First-principles data

Formula & Space group & System & Method & Remark & Result \\
\hline
amorphous GeSe$_2$ network & - & reaction Se-Se + H2 → Se-H + H-Se of one molecule with one Se-Se bond, at one 2.41 Å bond picked for a low transition state, with the attacked Se bonded to 1 Ge and 1 Se, and the leaving Se to 1 Se and 1 Ge at an angle of 96° to the bond & r2SCAN+rVV10 & this method missed its lab check on reaction energies; a learned potential made the glass; other bonds change too & free energy change of the reaction at 25 °C with every gaseous species at 1 bar 0.37 eV; free energy change of the reaction at 400 °C with every gaseous species at 1 bar 0.80 eV; free energy change of the reaction at 900 °C with every gaseous species at 1 bar 1.35 eV \\
pristine monoclinic HfO$_2$(-111) & - & O atom (bonded to C, and to Hf of the surface) of intact adsorbed CF3COOH, surface concentration Γ = 0.76 nm⁻² & r2SCAN on r2SCAN+rVV10 geometries & at best metastable, as a reacted form is lower; a bond of the surface opens & ground-state Bader charge of O -1.27 e; net Bader charge of the core-ionized oxygen atom, core-hole charge included -0.72 e; ΔN$_{Bader}$ of the adsorbate (core-hole state minus ground state, overestimates charge transfer) 0.32 \\
mixed H/F-terminated Ge(100)-(2×1), made from the one-H-per-dimer-atom surface by replacing 4.7 H per nm² with F & - & surface unit cell of 1.28 nm² & rev-vdW-DF2//r2SCAN+rVV10 & r2SCAN+rVV10 missed its lab check on level shifts & shift of the vacuum level from the unmodified surface, relative to the potential deep in the slab 1.72 eV \\
α-Al2O3 & R-3c & Ge on Al's site next to N on O's site, charge +1, spin 1/2, about C1 symmetry, nucleus: O with 4 Al at 1.85 to 1.99 Å, 2.73 Å from the atom with the most spin & HSE06 & - & isotropic hyperfine parameter a for ¹⁷O -1.68 MHz; electron–nuclear dipolar coupling constant T for ¹⁷O (A∥ = A$_{iso}$ + 2T) -2.38 MHz; ¹⁷O quadrupolar coupling constant C$_Q$ 2.42 MHz; asymmetry parameter of the electric-field-gradient (EFG) tensor 0.45; site spin magnetisation (Voronoi-cell integration) 0.011 electrons; atomic p spin population ρ$_p$ (PAW sphere) 0.010 electrons \\
amorphous GaZnO_x (Ga/Zn = 1/1) & - & O atom (bonded to 3 Ga at 1.83 to 1.98 Å), melt-quench model no. 8, without defects & HSE06 on r2SCAN geometries & such values missed their lab check; a learned potential made the glass & ¹⁷O C_Q 4.78 MHz \\
bare (0001) surface of θ-TaN ending in an Ta layer & - & ordered monolayer of the carboxylic acid C9H18O2 (R-COOH → RCOO* + ½ H2, R = octyl), 4.48 molecules/nm², 1 per cell & optB88-vdW on rev-vdW-DF2 geometries & this kind of calculation missed its lab check; such changes were mostly too negative; noisy by about 0.05 eV; a carboxylate has bent over, and binds through its carbon too & overlayer-induced change in work function ΔW -2.31 eV \\
HfN & Fm-3m & Sn migration by the vacancy mechanism, on N's site, paired with a vacancy of N & r2SCAN & - & Q$_B$(Sn, TS) from Bader charge analysis -1.55 e; transition-state tin magnetic moment 0 μ_B; relaxation volume at the saddle point 30.7 Å3; closest Sn-Hf contact in the saddle-point configuration 2.49 Å; closest Sn-N contact in the saddle-point configuration 3.00 Å \\
one H substituting for O in amorphous In-Sn-Zn oxide (In:Sn:Zn = 1:1:1) & - & - & HISS & a learned potential made the glass; not checked against measurements; some of its traps are shallow in r2SCAN, and may ionise in a larger cell; at some sites another trap is over 1 eV lower & site-to-site standard deviation of the +1/-1 thermodynamic transition level 0.45 eV; σ[ε(+1/-1)] over sites, any downhill hops included for each charge state 0.35 eV \\
N_Ge at a Ge dangling-bond site backed by three Ge atoms near the Ge(001)/GeO$_2$ interface & - & 1.4 Å deep in Ge, measured from interface 2 & r2SCAN & one site in one model; the same calculation in HSE06 missed its lab check & thermodynamic charge-state transition energy (0/-2) from the top of the germanium valence band 0.12 eV \\
H_i near the interface between amorphous SiO$_2$ and β-Ga$_2$O$_3$(-201) & - & host a-SiO$_2$, depth from interface 2: 1.5 Å, bonded neighbors: 1 O at q = +1, 1 Ga at q = -1 & TASK & one site in one model; shallow levels aren't counted & favoured charge state q at E$_F$ = E$_{VBM}$ of β-Ga$_2$O$_3$ 1 e; preferred charge state for Fermi level at CBM (β-Ga$_2$O$_3$) -1 e \\
α-Ga$_2$O$_3$:Al (R-3c) with Al_Ga on 6.25% of Ga sites, 2.6×10²¹ cm⁻³ & - & neutral dopants on a regular lattice, r2SCAN cell of the dopant-free crystal, SOC off & r2SCAN & not checked against measurements & impurity potential seen by electrons 1.91 eV from E$_C$ at a crystal momentum transfer of 0.86 Å⁻¹ (rms matrix element × V$_{cell}$) 26 eV Å³ \\
α-cristobalite SiO$_2$(101) with 4.9 Q³ silanols/nm² & - & N atom (in C6H16HfN2O; bonded to 2 C and Hf; N-C 1.44 to 1.45 Å, N-Hf 2.16 Å) of the adsorbed product of the step O-Hf(NEtMe)3* + O → O-HfO(NEtMe)2* + NEtMe (earlier: Hf(NEtMe)4 binds at O-H and loses NEtMe as HNEtMe), surface concentration Γ = 0.61 nm⁻² & r2SCAN ΔSCF on r2SCAN+rVV10 geometries & its lab check passed, but had no case like this; the product may have lower forms; less sure, as electrons probably drifted into a level that the hole pulls down; about the mean of a spin-split line & N 1s BE (vs. E$_{vac}$ of the adsorbate-free surface, one-point calibration to experiment) 403.74 eV \\
amorphous GaZnO_x (Ga/Zn = 1/5) & - & Zn atom (bonded to 4 O; 2.63 Å from the defect) at interstitial H (charge -1; as a hydroxyl; nearest metals Zn at 2.5 Å, Zn at 2.5 Å, Zn at 2.6 Å, Zn at 2.6 Å and Zn at 2.9 Å) & r2SCAN & such values missed their lab check; a learned potential made the glass; it may ionize in a larger cell; metals trap two of the electrons, and in HSE06 such forms are almost never as stable as charge +1; includes a lasting rearrangement of the glass & nuclear quadrupole coupling constant C_Q of ⁶⁷Zn 25.0 MHz; EFG tensor asymmetry 0.43 \\
beta-Ga$_2$O$_3$ & - & In$_{Ga}$-Li$_{Ga}$ associate, charge -1, spin 1/2, on the Ga site with 4 O at a mean 1.84 Å and the Ga site with 6 O at a mean 2.00 Å, about C1 symmetry, nucleus: O with 2 Ga at 1.78 to 1.84 Å and 1 Li at 1.83 Å, 2.77 Å from the atom with the most spin & r2SCAN on HSE06 geometries & - & ¹⁷O quadrupolar coupling constant C$_Q$ -4.91 MHz; site spin magnetisation (Voronoi-cell integration) 0.104 electrons \\
Ti-substituted 2H-MoS$_2$ (P63/mmc, 12.5% of the Mo sublattice, 2.3×10²¹ dopants/cm³) & - & periodically doped bulk layered solid, neutral dopants, cell held at the pristine r2SCAN+rVV10 size and shape, no spin-orbit interaction & LAK on r2SCAN+rVV10 geometries & not checked against measurements; one dopant per cell can't show mixed charge states & number of free holes per dopant atom 2 \\
Dy2O3 & Ia-3 & interstitial Cr & r2SCAN with HSE06 band edges & a lower state may be missing; an unsure finite-size correction & ZPL (h⁺ capture at q = +2) 3.18 eV; relaxation energy for hole capture in charge state +2 1.63 eV; average phonon energy ⟨ħω⟩ for hole trapping at a defect of charge +2 46 meV; S (Huang–Rhys, lower bound) for h⁺ capture at q = +2 35.3; classical nonradiative hole-trapping barrier (defect charge +2 before capture) 0.37 eV; emission bandwidth at 300 K for hole capture by a center of charge +2 0.77 eV \\